At the DFT-HSE06 level, tetragonal CaAl2Se2S2 (space group P-4) shows a calculated direct band gap of 4.579 eV.
At the PET-OMat-S (machine-learned potential) level, Sn2TiO4 (space group P42/mbc) (+3% biaxial strain in the (001) plane) shows an E_strained − E_unstrained of 7.073 meV per atom and an average in-plane normal stress (+ tensile, − compressive) of 2.161 GPa.
According to PBEsol+SOC, MnTe (space group P42/mnm) (remark: not the ground state) has a net magnetization of 2.49 μ_B/atom.
According to HSE06+D3(BJ), C14H12N2S4 (space group P-1) (remark: doubtful) has a CBM effective mass of 2.17 m0.
According to PET-OMat-S (machine-learned potential), CaLaYCu6 (space group P6/mmm) has a volume per atom of 19.6 Å³/atom.
At the DFT (LDA) level, trigonal CsKPdSi2 (space group P3m1) (on the lattice of CsRbPdSi2) shows a calculated VBM–CBM gap of 0.43 eV.
At the r²SCAN+D3(BJ) level, Nb2W2S5Se3 (space group P3m1) (at 3 GPa) shows a calculated VBM–CBM gap of 0.00 eV.
According to HSEsol, CoAl2SO8 (space group Cmmm) has a highest spin magnetic moment among all atomic sites of 0.865 Bohr magnetons.
According to HISS, orthorhombic FeCoSi (space group Pnma) (+1.2% biaxial strain in the (010) plane) has a net magnetization of 1.22 μ_B/atom.
According to DFT-PBEsol, tetragonal Nb3Cu4 (space group I4/mmm) has a calculated VBM–CBM gap of 0.00 eV.
According to DFT (LDA), monoclinic C9H3Cl2NO2S (space group C2/c) (at 4.5 GPa) has a calculated direct band gap of 2.463 eV.
At the DFT-r2SCAN level, tetragonal CoNiIn12 (space group I4/mmm) (-0.75% biaxial strain in the (110) plane) shows a lattice strain perpendicular to the (110) planes of 0.556 %.
At the DFT-PBEsol level, rhombohedral Sn4S6SeTe (space group R3m) (+5.4% shear strain between [11-20] and [0001]) shows an E_strained − E_unstrained of 5.403 meV per atom and a shear stress σs of 1.267 GPa.
At the DFT-HSE06 level, MnFe3PtCo (space group Pmm2) shows a calculated VBM–CBM gap of 0.00 eV.
At the r²SCAN+rVV10 level, trigonal Hf2TaS2Se4 (space group P3m1) (-1.6% uniaxial strain along [0001]) shows a volume per atom of 22.9 Å³/atom.
According to HSE06+D3, tetragonal BiGaO3 (space group P4mm) has a volume per atom of 12.7 Å³/atom.